{"formula": "(0 0 1)-oriented AlHfTaN4 surface", "sg": "P4122", "xc": "r2SCAN", "ionization potential [eV]": 4.84}
{"formula": "(4 0 -1)-oriented Th2Cr2C3 surface", "sg": "C2/m", "case": "ISPIN = 1", "xc": "PBEsol", "surface energy [J/m2]": 1.97}
{"formula": "VMnP", "sg": "P-62m", "xc": "r2SCAN+rVV10", "density [g/cm³]": 6.34, "energy above competing phases [meV/atom]": 11, "cohesive energy [eV/atom]": 4.75, "states at Fermi level [per eV per atom]": 0.50}
{"formula": "BaAu2O2", "sg": "I41/amd", "xc": "r2SCAN+rVV10", "bulk modulus [GPa]": 74}
{"formula": "Bi3O4I", "sg": "P2/c", "xc": "r2SCAN+rVV10", "volume [Å³/atom]": 20.5}
{"formula": "(2 1 3)-oriented Cu7Se4 surface", "sg": "I41/amd", "xc": "r2SCAN", "surface energy [J/m2]": 0.38}
{"formula": "Mg15PdGa32O64", "sg": "C2/m", "xc": "HSE06", "computed band gap [eV]": 1.99}
{"formula": "CaAlGeN3", "sg": "P21", "xc": "r2SCAN", "density [g/cm³]": 4.01, "energy above competing phases [meV/atom]": -11, "cohesive energy [eV/atom]": 5.08}
{"formula": "Co2BeSi", "sg": "Fm-3m", "xc": "r2SCAN", "volume [Å³/atom]": 9.4}
{"formula": "KZr5N5", "sg": "P4/nmm", "xc": "r2SCAN+rVV10", "formation energy [eV/atom]": -1.66}
{"formula": "LiAlSi3O8", "sg": "P-1", "xc": "r2SCAN", "magnetic moment [μB/atom]": 0.00}
{"formula": "LuSc2P3", "sg": "P-3m1", "xc": "HSE06", "computed band gap [eV]": 0.00}
{"formula": "Ge2Nb9S6", "sg": "P-62m", "xc": "r2SCAN", "shear modulus [GPa]": 51, "Young's modulus [GPa]": 135}
{"formula": "K8Sr8BiV7O32", "sg": "P1", "case": "window: 500 740", "xc": "r2SCAN", "strongest infrared line between 500 and 740 cm⁻¹ [cm⁻¹]": 661, "strength of the strongest infrared line between 500 and 740 cm⁻¹ [km/mol per formula unit]": 615, "strength per volume of all the infrared lines between 500 and 740 cm⁻¹ [km/mol per Å³]": 2.21, "share of the strongest infrared line between 500 and 740 cm⁻¹ in the strength of all [%]": 2, "highest vibration at Γ, without the longitudinal shift [cm⁻¹]": 909}
{"formula": "NaLiV2Mo2O12", "sg": "C2/m", "xc": "HSE06", "computed band gap [eV]": 0.00}
{"formula": "β-GeSe2", "sg": "P21/c", "measured": "band gap = 2.5 eV (crystalline)", "xc": "HSE06", "computed band gap [eV]": 2.44}
{"formula": "Sb2SiO5", "sg": "Cmc21", "xc": "HSE06", "computed band gap [eV]": 4.37}
{"formula": "CaCdW2O8", "sg": "I-4", "xc": "r2SCAN", "density [g/cm³]": 7.05, "energy above competing phases [meV/atom]": 17, "cohesive energy [eV/atom]": 5.93}
{"formula": "KSr7Cu4(AsO4)7(SO4)", "sg": "Pm", "xc": "r2SCAN+U", "largest atomic moment [μB]": 0.71, "magnetisation [T]": 0.00, "lead of parallel spins over the best other order [meV per magnetic atom]": -10}
{"formula": "Co2Ni5", "sg": "C2/c", "xc": "r2SCAN", "computed band gap [eV]": 0.00}
{"formula": "TaNbPb", "sg": "P4/nmm", "xc": "r2SCAN", "mean surface energy of the equilibrium shape [J/m²]": 0.48, "share of the equilibrium shape on its main form of face [%]": 75, "flatness of the equilibrium shape": 6.14, "elongation of the equilibrium shape": 1, "sphericity of the equilibrium shape": 0.56, "formation energy of a 5 nm particle [eV per atom]": 0.293}
{"formula": "Rb2SrTi2O6", "sg": "I4/mmm", "xc": "r2SCAN", "volume [Å³/atom]": 15.3}
{"formula": "(1 0 0)-oriented Ti4N5 surface", "sg": "I4/m", "xc": "PBEsol", "work function [eV]": 4.43}
{"formula": "lithium bismuthate (LiBiO3)", "sg": "Pnna", "xc": "HSE06", "formation energy [eV/atom]": -1.16}
{"formula": "Ni2CuGa", "sg": "I4/mmm", "xc": "PBEsol", "formation energy [eV/atom]": -0.30}
{"formula": "NiCu4Ge", "sg": "P4/nmm", "case": "(100) surface", "xc": "r2SCAN", "surface energy [J/m2]": 1.58}
{"formula": "Pd3AuS4", "sg": "Cmmm", "xc": "r2SCAN", "magnetic moment [μB/atom]": 0.00}
{"formula": "SrRuSn4", "sg": "I4/mcm", "case": "(001) surface", "xc": "r2SCAN", "work function [eV]": 1.57}
{"formula": "LiAu2", "sg": "Cmcm", "case": "(010) surface, slab: large", "xc": "r2SCAN", "adsorption energy of H by r2SCAN [eV]": -0.20, "adsorption energy of S by r2SCAN [eV]": -1.54, "adsorption energy of H less that of S by r2SCAN [eV]": 1.34}
{"formula": "chalcopyrite copper aluminum telluride", "xc": "HSE06", "magnetic moment [μB/atom]": 0.00}
{"formula": "(3 1 1)-oriented Sr2HfSiO6 surface", "sg": "Fm-3m", "xc": "r2SCAN", "ionization potential [eV]": 5.44}
{"formula": "NaSr5Mn6O18", "sg": "Cmc21", "case": "neutral O-site vacancy, O-rich growth conditions", "xc": "r2SCAN", "formation energy [eV]": 0.12}